Task: estimate the OFR2 result for a neutral N interstitial (N_i) in CaAuCu4 (space group F-43m) (24-atom supercell, referenced to the pure elements) (remark: doubtful: it includes the strain energy of another functional's geometry).
Answer: energy of formation 0.9 eV